DFT results

AuBiMg<sub>3</sub> (space group P2<sub>1</sub>/m, no. 11); r2SCAN meta-GGA; V<sub>zz</sub> at the Au nucleus: 25.1 ×10²¹ V/m²; η<sub>Q</sub>(Au): 0.07; absolute value of the nuclear quadrupole coupling constant of gold: 331 MHz; highest nuclear quadrupole resonance frequency of gold: 166 MHz
Cu<sub>2</sub>InNiS<sub>4</sub> (space group I-42m, no. 121); r2SCAN meta-GGA; universal anisotropy index (5G_V/G<sub>R</sub> + K<sub>V</sub>/K<sub>R</sub> − 6): 1.3
CdCu<sub>2</sub>SSe<sub>3</sub>Si (space group Cm, no. 8); r2SCAN meta-GGA; u<sub>rms</sub>(Cu) along a at 298 K: 0.135 Å; root-mean-square displacement of copper atoms along b at 298 K: 0.130 Å; r.m.s. amplitude of thermal vibration of Cu along the c-axis at T = 298 K: 0.135 Å; u<sub>rms</sub>(Cd) along a at 298 K: 0.123 Å; root-mean-square displacement of cadmium atoms along b at 298 K: 0.121 Å; r.m.s. amplitude of thermal vibration of Cd along the c-axis at T = 298 K: 0.134 Å
BBaFe (space group P4/nmm, no. 129); r2SCAN+rVV10; mean Bader charge on barium atoms: 0.76 e; mean Bader charge on iron atoms: 0.13 e; mean Bader charge on boron atoms: -0.89 e
Al<sub>8</sub>Mn<sub>4</sub>Y (space group I4/mmm, no. 139); r2SCAN + SOC; MAE/V: -0.13 MJ/m³; E<sub>MCA</sub>: -0.039 meV per magnetic atom
NiWO<sub>4</sub> (120) covered by SnWO<sub>4</sub> (010); r2SCAN+rVV10; interfacial dipole energy: -0.80 eV
Cs6Au4H (space group P4/mnc); r2SCAN meta-GGA; V<sub>zz</sub> at the Au nucleus: -15.3 ×10²¹ V/m²; η<sub>Q</sub>(Au): 0.49; absolute value of the nuclear quadrupole coupling constant of gold: 202 MHz; highest nuclear quadrupole resonance frequency of gold: 105 MHz
hibonite (CA6), negative charge carriers (e⁻); r2SCAN + SOC; (S²σ/τ)_max at room temperature: 2.8 ×10¹⁰ W/(m K² s); (S²σ/τ)_max at T = 600 K: 7.3 ×10¹⁰ W/(m K² s); (S²σ/τ)_max at T = 900 K: 12 ×10¹⁰ W/(m K² s)
PSi<sub>2</sub>Sr<sub>5</sub> (space group I4/mcm, no. 140); r2SCAN meta-GGA; magnetization M: 0.0 Bohr magnetons per atom
CsCl-type MgTm; r2SCAN meta-GGA; energy above the convex hull: 0.0 meV atom⁻¹
magnesium tantalate (MgTa<sub>2</sub>O<sub>6</sub>) (space group P4<sub>2</sub>/mnm, no. 136), W-on-Ta substitution; r2SCAN with HSE06 band edges; ZPL position for hole capture by a center of charge 0: 3.41 eV; E<sub>rel</sub> (h⁺ capture at q = 0): 1.12 eV; mean phonon energy ħω for hole capture at q = 0: 80 meV; Huang–Rhys factor S (lower bound, hole capture, q = 0): 14.0; crossing-point barrier for nonradiative multiphonon hole capture by the center in charge state 0: 1.18 eV; E<sub>em</sub> (radiative h⁺ capture, initial charge 0): 2.29 eV
IrLi<sub>4</sub>O<sub>6</sub>Sn (space group C2, no. 5); r2SCAN shifted to the HSE06 gap; α<sub>dir</sub>(589 nm): 29 per μm